DFT results

double perovskite Cs2NaLuBr6 by r²SCAN => density 4.40 g/cm3, decomposition energy ΔE_d (compound minus competing phases) -14 meV per atom, cohesive energy per atom 3.56 eV/atom [experiment: Cs2NaLuBr6 (Fm-3m): density 4.3 g/cm³ (Ce-doped)]
hexagonal ZrCuGe (No. 194) by r²SCAN => density 7.71 g/cm3, decomposition energy ΔE_d (compound minus competing phases) 48 meV per atom, cohesive energy per atom 5.08 eV/atom, D(E_F) 0.36 per eV per atom
CuZn4P3 (Cm) by r²SCAN => density 5.13 g/cm3, decomposition energy ΔE_d (compound minus competing phases) 61 meV per atom, cohesive energy per atom 2.68 eV/atom
monoclinic Sr4Ca3Nb8O24 (No. 6) by r²SCAN => density 5.27 g/cm3, decomposition energy ΔE_d (compound minus competing phases) 41 meV per atom, cohesive energy per atom 6.50 eV/atom, D(E_F) 0.25 per eV per atom
orthorhombic YbAg3 (No. 59) by GGA-PBE => density 9.88 g/cm3, decomposition energy ΔE_d (compound minus competing phases) 28 meV per atom, cohesive energy per atom 2.55 eV/atom, D(E_F) 0.74 per eV per atom
rhombohedral ScAlCO (No. 166) by r²SCAN => density 3.57 g/cm3, decomposition energy ΔE_d (compound minus competing phases) 15 meV per atom
triclinic CaTa2(BO3)4 (No. 2) by r²SCAN => density 4.80 g/cm3, decomposition energy ΔE_d (compound minus competing phases) 73 meV per atom, cohesive energy per atom 6.91 eV/atom
rhombohedral HfTi2S6 (No. 148) by r²SCAN => density 4.04 g/cm3, decomposition energy ΔE_d (compound minus competing phases) 14 meV per atom, cohesive energy per atom 5.30 eV/atom
K3Be2F7 (C2) by r2SCAN+rVV10 => density 2.58 g/cm3, decomposition energy ΔE_d (compound minus competing phases) 21 meV per atom, cohesive energy per atom 4.76 eV/atom
4H-SiC by r2SCAN+rVV10 => density 3.23 g/cm3, decomposition energy ΔE_d (compound minus competing phases) -324 meV per atom, cohesive energy per atom 6.59 eV/atom [experiment: density 3.2 g/cm³ (4H); SiC (phase not stated): cohesive energy 295 kcal/mol]
NaRh2Ge (Fm-3m) by GGA-PBEsol => density 9.02 g/cm3, D(E_F) 0.33 per eV per atom
tetragonal Li2CuP2 (No. 127) by r²SCAN => density 3.22 g/cm3, decomposition energy ΔE_d (compound minus competing phases) 46 meV per atom, cohesive energy per atom 3.29 eV/atom, D(E_F) 0.25 per eV per atom
orthorhombic RbNa3Mg4F12 (No. 26) by r²SCAN => density 3.35 g/cm3, decomposition energy ΔE_d (compound minus competing phases) 21 meV per atom, cohesive energy per atom 4.57 eV/atom
orthorhombic MgCdS2 (No. 33) by r²SCAN => density 3.48 g/cm3, decomposition energy ΔE_d (compound minus competing phases) 11 meV per atom, cohesive energy per atom 3.40 eV/atom
MgGeAs (Cmcm) by r²SCAN => density 4.19 g/cm3, decomposition energy ΔE_d (compound minus competing phases) 338 meV per atom, cohesive energy per atom 2.94 eV/atom, D(E_F) 0.21 per eV per atom
Ra2Ba2Hg (Immm) by r2SCAN+rVV10 => density 5.66 g/cm3, cohesive energy per atom 1.91 eV/atom
rhombohedral CsSn2SbS4 (No. 166) by r2SCAN+rVV10 => density 4.81 g/cm3, cohesive energy per atom 3.47 eV/atom
tetragonal Ce2BiON (No. 119) by r²SCAN => density 8.09 g/cm3, decomposition energy ΔE_d (compound minus competing phases) -4 meV per atom, cohesive energy per atom 5.75 eV/atom, D(E_F) 0.45 per eV per atom
orthorhombic Pm3SnSe2 (No. 71) by r2SCAN+rVV10 => density 7.05 g/cm3, decomposition energy ΔE_d (compound minus competing phases) -32 meV per atom, D(E_F) 0.29 per eV per atom
tetragonal WSi2 by r2SCAN+rVV10 => density 9.95 g/cm3, cohesive energy per atom 6.34 eV/atom, D(E_F) 0.064 per eV per atom [experiment: density 9.87 g/cm³ (tetragonal, theoretical density)]
M'-LuTaO4 (No. 13) by r²SCAN => density 9.77 g/cm3, decomposition energy ΔE_d (compound minus competing phases) -64 meV per atom, cohesive energy per atom 7.47 eV/atom [experiment: LuTaO4 (phase not stated): density 9.75 g/cm³]
orthorhombic NaLaZr2O6 (No. 26) by r²SCAN => density 5.45 g/cm3, decomposition energy ΔE_d (compound minus competing phases) -3 meV per atom, cohesive energy per atom 6.84 eV/atom
cubic Ba2PdTiO6 (No. 225) by r²SCAN => density 6.80 g/cm3, decomposition energy ΔE_d (compound minus competing phases) 41 meV per atom, cohesive energy per atom 5.49 eV/atom
rhombohedral Mg2BiI (No. 166) by r²SCAN => density 4.99 g/cm3, decomposition energy ΔE_d (compound minus competing phases) 49 meV per atom, cohesive energy per atom 2.35 eV/atom